Simulation summary

According to LDA, Ca6BiSbN2 (Fm-3m) has a formation energy of -1.3 eV/atom.
At the r2SCAN level, MoSiC$_2$ (Ima2) shows a formation energy of 0.3 eV/atom.